DFT results

Task: estimate the HISS result for a missing nitrogen atom with 2 added hydrogen atoms near the interface of Si3N4 with the polar faces of GaN (6.0 Å into the GaN from interface 2, the N face, (000-1), of GaN against Si3N4) (remark: one site in one model; shallow levels aren't counted; its depth differs with its charge).
Answer: thermodynamically stable charge state for EF at the GaN valence band maximum 3 e and q(EF = E_CBM), GaN -1 e